Simulation summary

* Cu6RhO8 (P-1): DFT-r2SCAN magnetic moment per atom 0.06 μB/atom
* barium vanadium oxide BaV2O6 (Pmc2_1): DFT-r2SCAN magnetic moment per atom 0.00 μB/atom